Computed values

rhombohedral Ga7Te10 (R32, no. 155), hole carriers
functional: HSE
largest ratio of power factor to scattering time at room temperature: 6.6 ×10¹⁰ W/(m K² s)
largest ratio of power factor to scattering time at 600 K: 6.2 ×10¹⁰ W/(m K² s)
largest ratio of power factor to scattering time at 900 K: 6.3 ×10¹⁰ W/(m K² s)

monoclinic SrRb2P2O7 (C2/c, no. 15), conduction-band electrons
functional: HSE06+SOC
largest ratio of power factor to scattering time at room temperature: 2.9 ×10¹⁰ W/(m K² s)
largest ratio of power factor to scattering time at 600 K: 8.3 ×10¹⁰ W/(m K² s)
largest ratio of power factor to scattering time at 900 K: 14 ×10¹⁰ W/(m K² s)